Simulation summary

According to DFT (LDA), substitutional Sb on the Te site (next to 3 Re) in TaRe3S4Te4 in R3m (1 in 16) has an electronic density of states near the Fermi level (within about 0.4 eV) of 0.426 states/eV per atom.